[VASP (PBEsol with hybrid band edges)] sodium-doped SnSe with a dopant concentration of 10^19.7 cm⁻³, grown at 700 °C and anion share 0.9 (remark: in holes, at the solubility limit): log10 of the doping limit per cm³ = 20.40
[VASP (PBEsol)] lithium-doped ZnTe with a dopant concentration of 10^18.3 cm⁻³, grown at 1000 °C and anion share 0.95 (remark: in holes, at the solubility limit): log10 of the doping limit per cm³ = 20.43
[VASP (PBEsol with hybrid band edges)] BAs grown in a hydrogen ambient (10^−3 bar, 900 °C, anion share 0.25) with Be at a doping level of 10^18.5 cm⁻³ and given a post-growth anneal at 575 °C (remark: in holes, at the solubility limit): log10 of the doping limit per cm³ = 19.22
[VASP (PBEsol)] gallium-doped silicon grown at 1200 °C with a dopant concentration of 10^17 cm⁻³ (remark: in holes, at the solubility limit): log10 of the doping limit per cm³ = 20.35